Simulation summary

Pt₃Pd₃Si₂ (Pmmm), fixed Pt₃Ni₃Si₂ cell | DFT (PBE) | density of states N(E) averaged over approximately EF ± 0.2 eV 0.296 states/eV per atom
Pt2PdNiSi4 (Pm), +1% biaxial strain in the (100) plane | DFT (PBEsol) | density of states N(E) averaged over approximately EF ± 0.2 eV 0.292 states/eV per atom | strain energy Es 2.683 meV per atom | average in-plane normal stress (+ tensile, − compressive) 2.926 GPa
C15 ZrZn₂ (Fd-3m) | LDA (VWN) | density of states N(E) averaged over approximately EF ± 0.2 eV 1.276 states/eV per atom
Hg₂SeTe (C2/m), fixed Pb₂SeTe cell | rev-vdW-DF2 | density of states N(E) averaged over approximately EF ± 0.2 eV 0.205 states/eV per atom
HfNbN₂ (P-6m2), +2% uniaxial deformation along [11-20] | r2SCAN meta-GGA | density of states N(E) averaged over approximately EF ± 0.2 eV 0.354 states/eV per atom | Fermi-surface average of vF 4.560 10⁵ m/s | strain energy Es 6.332 meV per atom | uniaxial stress (tension positive) 8.976 GPa
Pb₂BiTaO₆ (P4/mmm), P = 12 GPa | revTPSS | density of states N(E) averaged over approximately EF ± 0.2 eV 0.203 states/eV per atom
Pt₃IrAl₄ (R3), -2% uniaxial deformation along [0001] | DFT (PBE) | density of states N(E) averaged over approximately EF ± 0.2 eV 0.436 states/eV per atom | strain energy Es 3.468 meV per atom | uniaxial stress (tension positive) -3.750 GPa
MnCuSb (F-43m) | r2SCAN meta-GGA (remark: not the ground state) | density of states N(E) averaged over approximately EF ± 0.2 eV 0.324 states/eV per atom | Fermi-surface average of vF 6.306 10⁵ m/s | degree of spin polarisation around EF 3.46 % | largest single-site spin moment (m_max) 4.245 μ_B; vs experiment: ordered moment 3.9 μB (cubic, for Mn, 4.2 K)
TiTaC₂ (R-3m), -0.5% (0001) biaxial strain | DFT (PBE) | density of states N(E) averaged over approximately EF ± 0.2 eV 0.294 states/eV per atom | Fermi-surface average of vF 6.876 10⁵ m/s
GeMoCSn (P3m1) | r2SCAN meta-GGA | density of states N(E) averaged over approximately EF ± 0.2 eV 0.322 states/eV per atom | Fermi-surface average of vF 4.460 10⁵ m/s
CeRu₂Si₂ (I4/mmm), -3% (100) biaxial strain | DFT (PBEsol) | density of states N(E) averaged over approximately EF ± 0.2 eV 1.029 states/eV per atom | largest single-site spin moment (m_max) 0.000 μ_B | strain energy Es 22.39 meV per atom | average in-plane normal stress (+ tensile, − compressive) -7.756 GPa
SmCo2Al3 (P6/mmm), +1.5% biaxial strain in the (0001) plane | DFT (PBEsol) (remark: doubtful) | density of states N(E) averaged over approximately EF ± 0.2 eV 2.108 states/eV per atom
Eu2GaAl3 (R-3m), -1.5% biaxial strain in the (0001) plane | DFT (PBEsol) (remark: doubtful) | density of states N(E) averaged over approximately EF ± 0.2 eV 1.170 states/eV per atom | degree of spin polarisation around EF 64.91 %
Mn₃Ni₃BiP₂ (P-6) | DFT (PBEsol) | density of states N(E) averaged over approximately EF ± 0.2 eV 0.746 states/eV per atom | degree of spin polarisation around EF -12.99 % | largest single-site spin moment (m_max) 2.830 μ_B
MoSi2-type Cr₂Al | DFT (PBEsol) | density of states N(E) averaged over approximately EF ± 0.2 eV 0.849 states/eV per atom | Fermi-surface average of vF 2.719 10⁵ m/s
PdIn₃ (Immm) | DFT-LDA | density of states N(E) averaged over approximately EF ± 0.2 eV 0.403 states/eV per atom
IrPtO₄ (P-3m1), under biaxial strain of +1.6% in the (0001) plane, other dimensions fixed | PBE+D3(BJ) | density of states N(E) averaged over approximately EF ± 0.2 eV 0.466 states/eV per atom | average in-plane normal stress (+ tensile, − compressive) 6.991 GPa
HfPtSi4 (Amm2), on the lattice of TiPtSi4 | DFT (PBEsol) | density of states N(E) averaged over approximately EF ± 0.2 eV 0.440 states/eV per atom
Hf₂Zr₂C₃N (R3m), uniaxially strained by +3% along [0001], zero transverse strain | DFT-LDA | density of states N(E) averaged over approximately EF ± 0.2 eV 0.172 states/eV per atom | strain energy Es 16.73 meV per atom | uniaxial stress (tension positive) 14.46 GPa
WMoN₂ (Pmc2₁) | DFT (PBE) | density of states N(E) averaged over approximately EF ± 0.2 eV 0.378 states/eV per atom
Ga (I-43d) | DFT (PBE) | density of states N(E) averaged over approximately EF ± 0.2 eV 0.426 states/eV per atom
GaAlNAs (P3m1), -1% (0001) biaxial strain | DFT (PBE) | density of states N(E) averaged over approximately EF ± 0.2 eV 0.113 states/eV per atom | strain energy Es 2.081 meV per atom | average in-plane normal stress (+ tensile, − compressive) -1.956 GPa
MoReS₂Se₂ (P-6m2), +2.4% (0001) biaxial strain | optB88-vdW | density of states N(E) averaged over approximately EF ± 0.2 eV 0.545 states/eV per atom
CaPd₂Ge₂ (I4/mmm), -1.5% (001) biaxial strain | SCAN | density of states N(E) averaged over approximately EF ± 0.2 eV 0.505 states/eV per atom
SnWS₂Se₂ (P3m1), fixed SnGeS₂Se₂ cell | r2SCAN meta-GGA | density of states N(E) averaged over approximately EF ± 0.2 eV 0.295 states/eV per atom
In₃PSb₂ (I4/mmm), P = 3 GPa | DFT-LDA | density of states N(E) averaged over approximately EF ± 0.2 eV 0.531 states/eV per atom
ReSSe (P63mc) | PBE+D3(BJ) | density of states N(E) averaged over approximately EF ± 0.2 eV 0.731 states/eV per atom | arithmetic mean of the Voigt and Reuss shear moduli 33.45 GPa | polycrystalline Young's modulus (Hill) 83.57 GPa | elastic constant C11 141.6 GPa | elastic constant C12 10.08 GPa | elastic constant C13 36.95 GPa
TiSSe, 2D sheet | rSCAN | density of states N(E) averaged over approximately EF ± 0.2 eV 0.139 states/eV per atom
NbPBr (P3m1), fixed NbAsBr cell | rev-vdW-DF2 | density of states N(E) averaged over approximately EF ± 0.2 eV 1.312 states/eV per atom | Fermi-surface average of vF 1.873 10⁵ m/s
Mg₂MoN₂Cl (P-6m2) | revPBE | density of states N(E) averaged over approximately EF ± 0.2 eV 0.491 states/eV per atom
Zr₂PO (R-3m), P = 7.5 GPa | DFT (PBEsol) (remark: doubtful: the average over energy may be far from the value at the Fermi level itself, and can even change the other way) | density of states N(E) averaged over approximately EF ± 0.2 eV 0.534 states/eV per atom
TmFe₂In (Fm-3m) | PBE+U | density of states N(E) averaged over approximately EF ± 0.2 eV 2.311 states/eV per atom | Fermi-surface average of vF 1.459 10⁵ m/s | degree of spin polarisation around EF -76.48 % | largest single-site spin moment (m_max) 2.271 μ_B